First-principles data

Within MACE-MPA-0 (machine-learned potential), BaCaZnSe3 (space group P1) (P1 order with 67% unlike pairs) is found to have a cell volume per atom of 29 Å³/atom.
Mo3Co3Cu (space group R3m) was studied in SevenNet-0 (machine-learned potential), where its E<sub>form</sub> equals 0.2 eV/atom.
tetragonal CrCaO<sub>2</sub> (space group P4/mmm) was studied in DFT-PBEsol (remark: not the ground state), where its net magnetization equals 0.7 μ_B/atom.
monoclinic CdZn<sub>2</sub>Mg<sub>3</sub>S<sub>3</sub>Se<sub>3</sub> (space group Cm) was studied in AK13, where its calculated band gap equals 3.4 eV.
Within DD-PBE0, Ca3MgMo4O16 (space group C2) is found to have a calculated direct band gap of 4.673 eV.
tetragonal MgLa<sub>4</sub>Sr (space group P4/mmm) was studied in HISS, where its calculated band gap equals 0.0 eV.
orthorhombic Ca<sub>2</sub>CO<sub>4</sub> (space group Pnma) was studied in DFT-PBEsol, where its cell volume per atom equals 12 Å³/atom.
Within SevenNet-0 (machine-learned potential), orthorhombic AgCuNi<sub>12</sub>Zn<sub>2</sub> (space group Cmmm) (remark: without LO-TO splitting) is found to have a highest optical phonon frequency at Γ of 262 cm⁻¹.
orthorhombic TiBrI<sub>2</sub> (space group Ama2) (+2% axial strain in the [010] direction) was studied in r2SCAN+D3(BJ), where its N(E) within ~0.2 eV of E<sub>F</sub> equals 0.597 states/eV per atom, its spin polarization near the Fermi level equals 99.80 %, its largest local magnetic moment (spin contribution) equals 0.927 μB, its ΔE vs. the undeformed cell equals 0.819 meV per atom and its uniaxial stress (tension positive) equals 0.347 GPa.
monoclinic C<sub>5</sub>H<sub>4</sub>I<sub>2</sub>OS<sub>2</sub> (space group C2/c) was studied in rVV10, where its E<sub>form</sub> equals -0.2 eV/atom.
Within MACE-MPA-0 (machine-learned potential), CoRu2 (space group Cmcm) is found to have a Hill shear modulus of 160.8 GPa, an E<sub>VRH</sub> of 404.4 GPa, a VRH Poisson's ratio of 0.258, a longitudinal sound velocity v<sub>l</sub> (polycrystalline) of 6.656 km s⁻¹, a transverse sound velocity v<sub>t</sub> of the polycrystalline aggregate of 3.802 km s⁻¹ and a Θ<sub>D</sub> (elastic) of 535.0 K.
orthorhombic BiSF (space group Pnma) was studied in r2SCAN+D3(BJ), where its E<sub>form</sub> equals -1.5 eV/atom.
Within MACE-MPA-0 (machine-learned potential), α-quartz SiO<sub>2</sub> is found to have an E<sub>form</sub> of -3.0 eV/atom. In the lab, it shows a formation enthalpy of -3.146 eV/atom (alpha quartz, single crystal, 298.15 K).
Within DFT (LDA), orthorhombic ZnMgHg<sub>2</sub>Se<sub>4</sub> (space group Ama2) (remark: doubtful: it includes the strain energy of another functional's geometry) is found to have a ΔE vs. I-4 order of -0.060 meV per atom.
orthorhombic AgTeS<sub>2</sub> (space group Pmn2<sub>1</sub>) was studied in DFT-HSE06, where its cell volume per atom equals 25 Å³/atom.
MnNiAl2 (space group P4/mmm) was studied in DFT-r2SCAN, where its E<sub>form</sub> equals -0.5 eV/atom.
LiInGeS4 (space group I-4) was studied in DFT-PBEsol (remark: without LO-TO splitting), where its highest optical phonon frequency at Γ equals 388 cm⁻¹.
Within PET-OMat-S (machine-learned potential), triclinic SnCdPb<sub>2</sub>Te<sub>4</sub> (space group P-1) is found to have an E<sub>form</sub> of -0.3 eV/atom.
tetragonal InK<sub>2</sub>CsBr<sub>4</sub> (space group I4/mmm) (at 4 GPa) was studied in r2SCAN-L, where its cell volume per atom equals 33 Å³/atom.
Within TASK, monoclinic C<sub>6</sub>H<sub>8</sub>N<sub>2</sub> (space group P2<sub>1</sub>/c) (at 1.5 GPa) is found to have a calculated band gap of 2.9 eV.
orthorhombic CdHgBeS<sub>3</sub> (space group Imm2) was studied in DFT-PBEsol, where its cell volume per atom equals 21 Å³/atom.
orthorhombic CuPd<sub>7</sub> (space group Fmmm) was studied in GFN1-xTB (tight binding), where its Hill shear modulus equals 19.52 GPa, its E<sub>VRH</sub> equals 55.94 GPa, its VRH Poisson's ratio equals 0.433, its longitudinal sound velocity v<sub>l</sub> (polycrystalline) equals 3.902 km s⁻¹, its transverse sound velocity v<sub>t</sub> of the polycrystalline aggregate equals 1.343 km s⁻¹ and its Θ<sub>D</sub> (elastic) equals 182.3 K.
S (space group Pnnm) (at 1.5 GPa) was studied in HSE06+D3(BJ), where its calculated direct band gap equals 3.193 eV.
Within MACE-MPA-0 (machine-learned potential), tetragonal Pd<sub>2</sub>ZrSc<sub>3</sub> (space group P4/mmm) is found to have a cell volume per atom of 20 Å³/atom.